{"formula": "amorphous InGaZnO4 (cooled at 3 K/ps)", "case": "O atom (neighbours Ga at 1.94 Å (which has 5 O), Zn at 2.06 Å (4 O), In at 2.25 Å (5 O), In at 2.31 Å (5 O); 2.73 Å from the defect) at an O vacancy holding one H (charge +1; as H on metal; the missing O was bonded to 3 In and 1 Zn; nearest metals Zn at 2.0 Å, In at 2.0 Å, In at 2.7 Å, In at 3.1 Å and Ga at 3.3 Å)", "xc": "r2SCAN", "remark": "such values missed their lab check; a learned potential made the glass", "C_Q (e²qQ/h) of ¹⁷O [MHz]": -2.95, "electric-field-gradient (EFG) asymmetry η": 0.63}